When delafossite YCuO₂ in #166 is calculated with DFT-r2SCAN, the bulk modulus B is 128 GPa.
We ran r2SCAN+U on AlVO₃ in #161 and found that its bulk modulus B is 233 GPa.
We ran r2SCAN+U+rVV10 on Mn2SiO3(OH)2·H2O in Pca21 and found that its bulk modulus B is 82 GPa.
When TaCu₃ in #123 is calculated with DFT-r2SCAN, the bulk modulus B is 179 GPa.
We ran DFT-r2SCAN on Mg₂Rh₃Si in #65 and found that its bulk modulus B is 161 GPa.
We ran DFT-r2SCAN on BaP₃ in #12 and found that its bulk modulus B is 46 GPa.
We ran DFT-r2SCAN on Zr2S3 in P21/m and found that its bulk modulus B is 80 GPa.
When Tl4GeS4 in Cc is calculated with DFT-r2SCAN, the bulk modulus B is 17 GPa.
We ran r2SCAN+rVV10 on HfAsTe in #71 and found that its bulk modulus B is 93 GPa.
When FeCoBe₂ in #123 is calculated with DFT-r2SCAN, the bulk modulus B is 168 GPa.
When Hg₂Cd₂ZnSe₅ in #5 is calculated with r2SCAN+rVV10, the bulk modulus B is 56 GPa.
When Sr3SbN in P63/mmc is calculated with DFT-r2SCAN, the bulk modulus B is 35 GPa.
We ran DFT-r2SCAN on TaMnP in Pnma and found that its bulk modulus B is 201 GPa.
When Al₂O₃ in #9 is calculated with DFT-r2SCAN, the bulk modulus B is 85 GPa. In the lab, Al2O3 (R-3c) shows a bulk modulus of 252 GPa (300 K, isothermal, isotropic average from single-crystal moduli).
We ran DFT-r2SCAN on Ca₇Ge₃N₂ in #139 and found that its bulk modulus B is 51 GPa.
When La₂SnTe in #15 is calculated with r2SCAN+rVV10, the bulk modulus B is 52 GPa.